Compound & Symmetry & System & Method & Remark & Result \\
\hline
IGZO & P2/m & F_O–Li_Zn pair, ordered-cation model, ground-state structure for each q & DD-r2SCAN & not checked against measurements & relaxation volume (charge +2, Fermi level at the valence band top) 6.2 Å³; relaxation volume (charge +2, Fermi level at the conduction band bottom) 13.6 Å³ \\
acetone adsorbed on amorphous SiO2 with 4.1 OH per nm² & - & molecular adsorption, coverage 0.69 nm⁻² & rev-vdW-DF2//r2SCAN+rVV10 & the same calculation in r2SCAN+rVV10 missed its lab check; one small patch, and a learned potential made the glass; the surface is metastable, as it has a lower form; at best metastable, as a reacted form is lower in r2SCAN+rVV10 & adsorption energy (negative if bound) -1.14 eV \\